Calculated properties

At the DFT-r2SCAN level, monoclinic Ag2CdIn2S5 (space group No. 4) shows a density of 4.80 g/cm³, an energy above competing phases of 9 meV/atom and a cohesive energy of 3.25 eV/atom.

According to DFT-r2SCAN, cubic PaRu3C (space group No. 221) has a density of 12.65 g/cm³, an energy above competing phases of 113 meV/atom, a cohesive energy of 6.88 eV/atom and a states at Fermi level of 0.54 per eV per atom.

According to DFT-r2SCAN, cubic Ba2GaSbO6 (space group No. 225) has a density of 7.11 g/cm³, an energy above competing phases of -8 meV/atom and a cohesive energy of 5.04 eV/atom.

At the r2SCAN+rVV10 level, hexagonal CaAuAs (space group No. 194) shows a density of 7.86 g/cm³, an energy above competing phases of -115 meV/atom, a cohesive energy of 4.01 eV/atom and a states at Fermi level of 0.03 per eV per atom.

At the DFT-r2SCAN level, monoclinic As3O4I (space group No. 13) shows a density of 4.98 g/cm³ and a cohesive energy of 3.63 eV/atom.

At the DFT-r2SCAN level, orthorhombic Ca4IrAl3Si2 (space group No. 38) shows a density of 3.48 g/cm³, an energy above competing phases of 189 meV/atom, a cohesive energy of 4.05 eV/atom and a states at Fermi level of 0.35 per eV per atom.

At the vdW-DF3-opt2 level, α-germanium(II) telluride (space group No. 160) shows a density of 6.07 g/cm³ and an energy above competing phases of -59 meV/atom. In the lab, it shows a density of 6.29 g/cm³ (rhombohedral, low-temperature, x-ray density).

According to DFT-r2SCAN, trigonal Rb2CaHf11N16 (space group No. 164) has a density of 8.76 g/cm³, an energy above competing phases of 26 meV/atom and a cohesive energy of 6.73 eV/atom.

According to r2SCAN+rVV10, AuS (space group C2/m) has a density of 8.82 g/cm³, an energy above competing phases of -64 meV/atom and a cohesive energy of 3.53 eV/atom.

At the r2SCAN+rVV10 level, monoclinic CsNa2YCl6 (space group No. 4) shows a density of 2.87 g/cm³, an energy above competing phases of 42 meV/atom and a cohesive energy of 3.94 eV/atom.

According to DFT-r2SCAN, monoclinic Li7Mg2Ga7O16 (space group No. 10) has a density of 4.93 g/cm³, an energy above competing phases of 37 meV/atom and a cohesive energy of 4.74 eV/atom.

At the DFT-r2SCAN level, trigonal LiBe4AlN4 (space group No. 164) shows a density of 2.99 g/cm³, an energy above competing phases of 48 meV/atom and a cohesive energy of 5.14 eV/atom.

At the DFT-r2SCAN level, 9R perovskite barium metasilicate shows a density of 5.98 g/cm³, an energy above competing phases of 256 meV/atom and a cohesive energy of 6.03 eV/atom. Measurements on BaSiO3 (P212121) find a density of 4.4 g/cm³.

At the r2SCAN+rVV10 level, tetragonal Ta7Mo2Hg (space group No. 129) shows a density of 15.65 g/cm³, an energy above competing phases of 25 meV/atom, a cohesive energy of 7.14 eV/atom and a states at Fermi level of 0.76 per eV per atom.

At the r2SCAN+rVV10 level, SrAlSiH (space group P3m1) shows a density of 3.15 g/cm³, an energy above competing phases of -57 meV/atom and a cohesive energy of 3.75 eV/atom.

At the DFT-r2SCAN level, tetragonal Er2MgNi2 (space group No. 127) shows a density of 8.19 g/cm³, an energy above competing phases of 10 meV/atom and a states at Fermi level of 0.70 per eV per atom.